A neutral As vacancy (site 2 of 2) in Al4PAs3 (space group Amm2) (32-atom cell, from the pure elements) was studied in DFT-LDA (remark: doubtful: it includes the strain energy of another functional's geometry), where its E_form equals 4.27 eV.

NaSbSe2 (space group R-3m) was studied in SCAN, where its theoretical largest eigenvalue gap in the neighborhood of the Fermi level equals 0.832 eV and its theoretical electronic gap between occupied and empty levels equals 0.832 eV. Experimentally, NaSbSe2 (Fm-3m) has a band gap of 1.3 eV (298 K, approximate).

Within MS2, A15 Mo3Al (space group Pm-3n) is found to have a density of states N(E) averaged over approximately EF ± 0.4 eV of 0.441 states/eV per atom.

GaInNSb (space group R3m) was studied in DFT (PBEsol) (remark: doubtful), where its average vF equals 4.490 10⁵ m/s.

A neutral Cr antisite on the Cd site in spinel Cr2CdS4 (space group Fd-3m) (simulation box of 28 atoms) was studied in DFT (r2SCAN), where its average nearest-neighbor outward relaxation at the defect site equals -0.108 Å and its maximum atomic displacement in the host lattice equals 0.135 Å.

Within DFT (PBEsol), CdPtY(1 1 0) surface (space group I4mm) (film thickness 12.9 Å) is found to have a density of states N(E) averaged over approximately EF ± 0.2 eV of 0.483 states/eV per atom.

Within HSE06@PBE, cubic K3Sb(1 1 0) surface (film thickness 5.9 Å) is found to have a theoretical E_gap of 0.58 eV. As measured, K3Sb (cubic, Fm-3m) has a band gap of 1.4 eV (p-type photocathode).

Al4RuOs(1 0 0) surface (space group C2/m) (film thickness 8.4 Å) was studied in PET-MAD-S 1.6+D3(BJ) (machine-learned potential), where its E_surf equals 2.13 J m-2.

Sn2VNbO8 (space group Immm) was studied in DFT (r2SCAN), where its mass density equals 6.040 g cm⁻³, its ⟨dNN⟩ equals 1.995 Å, its length of lattice vector a equals 6.243 Å, its b-axis length equals 6.669 Å, its c equals 6.725 Å and its average distance from Sn to its 6 nearest neighbors equals 2.063 Å.

The (010) surface of TaNbO5 (space group Cm) (5.8 Å film) was studied in DFT (PBE), where its electron affinity (EA) equals 3.72 eV.

NbZrN2(11-20) surface (space group P-6m2) (film thickness 4.6 Å) was studied in r2SCAN+rVV10, where its work function equals 3.88 eV.

A sheet of ordered Ga0.5Al0.5Te (space group P3m1) (number of layers: 1) was studied in MS2 (remark: doubtful: it includes the strain energy of another functional's geometry), where its formation energy equals -0.39 eV atom⁻¹.

Within DFT (r2SCAN), zinc-blende BiGa(1 1 0) surface (film thickness 13.4 Å) is found to have an electron affinity (EA) of 4.05 eV.

hcp Ge(0001) surface (film thickness 5.0 Å) was studied in PW91, where its theoretical E_gap equals 0.00 eV.

Se2S (space group C2) was studied in r2SCAN+D3(BJ) (remark: doubtful: it relaxed to a cell whose proportions differ from the given one's by over 8%), where its theoretical E_gap equals 1.55 eV.

Within DFT (PBEsol), fcc Fe (remark: not the ground state) is found to have a density of states at the Fermi energy of 1.587 states/eV per atom, an average vF of 3.674 10⁵ m/s, a spin polarisation of the electronic states near the Fermi level of 3.75 % and a maximum local spin moment of 0.912 μ_B. Experiment gives it an ordered moment of 0.7 μB (fcc, for Fe, metastable fcc phase).